DFT results

Calculations on the band of the symmetric Si-O stretch of O bonded to C and Si (mixed with the symmetric Si-O stretch of O bonded to two Si; motion of the slab's own bonds; one mode per cell) at the reacting site after the step O-H* + Si(nPr)(OMe)3 → O-Si(OMe)3* + C3H8 on amorphous SiO2 slab bearing 4.1 OH per square nanometer of surface (1.5 nm² surface cell) with r2SCAN+rVV10 (remark: one small patch, and a learned potential made the glass; the product may have lower forms) yield a d_avg of the bonds involved in the stretching mode of 1.625 Å and a bond-projected interatomic force constant in Cartesian coordinates of 26.0 eV/Å². With DFT (PBEsol), we obtain for the band of the Hf-Cl stretch of Cl bonded to Hf (mixed with the Hf-N stretch of NH2 bonded to Hf and Si; one mode per cell) at the reacting site after the step N-H* + HfCl4 → N-HfCl3* + HCl on amorphous Si3N4 with 4.3 NH2 and 4.3 NH per nm² (1.2 nm² cell) (remark: one small patch, and a learned potential made the glass; the product may have lower forms) a d_avg of the bonds involved in the stretching mode of 2.335 Å. Calculations on the band of the O-H stretch of hydrogen-bonded OH bonded to two Hf (one mode per cell) at the reacting site after the step OH* + MeSO3H → O3SMe* + H2O on hydroxylated monoclinic HfO2(-111) slab carrying 2.3 bridging and 2.3 terminal OH groups per square nanometer (1.3 nm² surface cell) with DFT (PBEsol) (remark: the product may have lower forms) yield a d_avg of the bonds involved in the stretching mode of 0.982 Å. Calculations on the band of the symmetric Sn-C stretch of CH3 bonded to Sn (one mode per cell) at the reacting site before the step O-SnMe3* + H2O → O-SnMe2(OH)* + CH4 (earlier: SnMe4 binds at O-H and loses Me as CH4) on amorphous InGaZnO4 slab bearing 6.9 OH per square nanometer of surface (1.2 nm² surface cell) with r2SCAN+rVV10 (remark: one small patch, and a learned potential made the glass) yield a d_avg of the bonds involved in the stretching mode of 2.143 Å and a bond-projected interatomic force constant in Cartesian coordinates of 10.8 eV/Å². Calculations on the band of the O-H stretch of OH bonded to Al and Hf (the higher in wavenumber of 2 such; one mode per cell) at the reacting site after the step O-H* + HfCl4 → O-HfCl3* + HCl on hydroxylated α-Al2O3(1-102) with terminal and bridging OH densities of 4.1 and 4.1 nm⁻² (1.2 nm² surface cell) with DFT (PBEsol) (remark: the product may have lower forms) yield a d_avg of the bonds involved in the stretching mode of 0.972 Å. Calculations on the band of the Si-H stretch of SiH bonded to Ge and two Si (one mode per cell) beside the reacting site before the step GeH4(g) → GeH3* + H* (at two bonded surface atoms (bare Ge and bare Ge)) on otherwise hydrogen-terminated Si(110) surface (1.3 nm² surface cell) with rev-vdW-DF2 yield a d_avg of the bonds involved in the stretching mode of 1.511 Å. Calculations on the band of the Ti-N stretch of N bonded to Hf and five Ti (mixed with the motion of the slab's own bonds; one mode per cell) at the reacting site after the step HfCl4 → HfCl3* + Cl* on bare TiN(100) (1.2 nm² surface cell) with r2SCAN+rVV10 (remark: the product may have lower forms) yield a d_avg of the bonds involved in the stretching mode of 2.213 Å, a bond-projected interatomic force constant in Cartesian coordinates of 3.4 eV/Å² and a weight of the assigned motion in the band of 54 %. With DFT (PBEsol), we obtain for the band of the antisymmetric C-H stretch of CH3 bonded to C (4 modes per cell) at the reacting site after the step ZnEt* → Zn* + Et* (earlier: ZnEt2 dissociates at its bond to Et) on bare Ru(0001) surface (1.0 nm² surface cell) (remark: the product may have lower forms) a d_avg of the bonds involved in the stretching mode of 1.103 Å.